DFT results

At the r2SCAN+U shifted to the HSE06 gap level, Ca3Co2O6 (space group No. 15) shows a calculated onset energy in excess of the band gap Eg of 0.11 eV, a direct-transition absorption onset at α = 10 × 10⁴ cm⁻¹ of 3.39 eV, a linear absorption coefficient (direct transitions, 589 nm) of 0.00 per μm and an ideal PCE at 0.5 μm absorber thickness (direct transitions only) of 7.5 %.

At the r2SCAN shifted to the HSE06 gap level, Th3NpN6 (space group No. 148) shows a refractive index at 589 nm (E ⊥ c) of 3.00 and an index of refraction for c-polarized light (589 nm) of 2.89.

According to r2SCAN+rVV10, sodium hexahydroxyplatinate (space group No. 147) has a per-atom electron population of the occupied Pt(5d) states of 7.7, a mean energy of the filled platinum 5d states measured from the valence band edge of -3.16 eV, a per-atom electron population of the occupied O(2p) states of 5.0, a mean energy of the filled oxygen 2p states measured from the valence band edge of -3.60 eV, a per-atom electron population of the occupied H(1s) states of 0.3 and a mean energy of the filled hydrogen 1s states measured from the valence band edge of -6.22 eV.

According to DFT-r2SCAN, TlV2O4(IO3)3 (space group No. 46) has an electron effective mass for density of states calculations of 4.0 m_e, an effective density of states in the conduction band at room temperature of 2e+20 per cm³, a ΔE to next CB of 0.02 eV, an effective hole mass of 2.0 m_e, a hole DOS effective mass of 4.1 m_e and an effective DOS Nv (T = 300 K) of 2.1e+20 per cm³.

At the DFT-r2SCAN level, CaBi2O4 (space group No. 15) shows a slope of Eg versus pressure of -73.3 meV/GPa, a calculated derivative of the band gap with respect to ln V of 2.20 eV, a calculated logarithmic volume derivative of the minimum direct bandgap of 2.24 eV and a B of 30.0 GPa.

According to DFT-r2SCAN, Y3Zn3Ge (space group Imm2) has a stiffness coefficient c11 of 96.2 GPa, a stiffness coefficient c12 of 56.3 GPa, a stiffness coefficient c13 of 41.0 GPa, a stiffness coefficient c22 of 131 GPa, a stiffness coefficient c23 of 43.6 GPa and a stiffness coefficient c33 of 142 GPa.

According to r2SCAN+rVV10, Cu2(SeH)Se (space group C2/m) has a Cu-3d N(EF) per eV per Cu atom of 0.48, a H-1s N(EF) per eV per H atom of 0.011 and a Se-4p N(EF) per eV per Se atom of 0.63.

According to DFT-r2SCAN, BaNiGa3 (space group No. 107) has a maximum ρλ over the transport axes of 20.3 ×10⁻¹⁶ Ω m².

At the r2SCAN+rVV10 level, ScZrSb2 (space group I41/amd) shows a density of electronic states at εF of 0.48 per eV per atom.

At the r2SCAN+rVV10 shifted to the HSE06 gap level, RbLi2(NH2)3 (space group No. 63) shows a refractive index n (λ → ∞) of 1.62, a high-frequency dielectric constant of 2.63, a n(589 nm) of 1.65, a birefringence in the long-wavelength limit of 0.059, a double refraction for 589 nm light of 0.086 and a νd of 29.

At the DFT-r2SCAN level, DyCuSn (space group No. 194) shows an ε2^inter(3 eV) of 9.1 and an ε2^inter(5 eV) of 9.8.

At the DFT-r2SCAN level, Pd3Al (space group No. 140) shows a stiffness coefficient c11 of 276 GPa, a stiffness coefficient c12 of 103 GPa, a stiffness coefficient c13 of 143 GPa, a stiffness coefficient c33 of 243 GPa, a stiffness coefficient c44 of 57.8 GPa and a stiffness coefficient c66 of 21.5 GPa.

According to DFT-HSE06, LiCd4As3 (space group No. 166) has a calculated E_gap of 0.16 eV.

At the DFT-r2SCAN level, Eu2Pt4AlSi3 (space group No. 115) shows an absolute value of eQV_zz/h at the aluminum nucleus of 4.05 MHz and a highest ν_NQR(Al) of 1.22 MHz.

According to DFT-r2SCAN, EuZnSi (space group No. 194) (remark: metallic, and in good metals electrons carry most of the heat) has a Pugh's ratio B/G of 1.23, a speed of sound (longitudinal) of 4.48 km s⁻¹, a shear wave velocity of 2.80 km s⁻¹, a mean sound speed of 3.08 km s⁻¹, a θ_Debye of 327 K and a κL,min of 0.71 W/m·K.

According to r2SCAN+U+rVV10, KCoScCl6 (space group C2) has a hole effective mass along b of 4.3 m_e, a hole mass along the a-axis of 6.3 m_e and a hole eff. mass (c direction) of 44 m_e.